| formula | space group | system | method | result |
|---|---|---|---|---|
| wurtzite InN | P6₃mc | (10-10) surface plane | DFT (r2SCAN) | specific surface energy 1.4 J/m2 |
| ScZr₉Al₂ | P4/mmm | - | DFT (r2SCAN) | crystallographic density Dx 5.83 g/cm^3; formation energy ΔEcp relative to the most competing phases 39 meV/atom; cohesive energy Ec 5.37 eV/atom; DOS at EF 1.04 per eV per atom |
| 15R-ZnS | R3m | - | HSE06+D3 | magnetic moment 0.0 μ_B/atom |
| Li₂Sc(HPO₄)(PO₄) | P2₁ | - | DFT (r2SCAN) | modulus of rigidity 52 GPa; Young modulus 132 GPa |
| Hf2NbIn | Fm-3m | double counting: fixed, bands: pbesol, kelvin: 600 | PBEsol+DMFT at 600 K with a fixed double counting, paramagnetic | DMFT gap in the paramagnetic phase 0.0 eV; mass renormalisation factor within DMFT 1.06; γ per formula unit (DMFT) 8.5 mJ/(mol K²); maximum persistent local magnetic moment along one axis in the paramagnetic state (DMFT) 0.19 μB; maximum DMFT instantaneous local moment √⟨m_z²⟩ 1.65 μB |
| Sr₂DyRuO₆ | P2₁/c | - | r²SCAN+rVV10 | formation energy -2.8 eV/atom |
| NdCdIn₂ | P4/mmm | (111) surface plane | DFT (r2SCAN) | E_vac − EF 3.6 eV |
| Ba₃Ga(BO₃)₃ | R-3 | - | DFT (r2SCAN) | formation energy -2.8 eV/atom |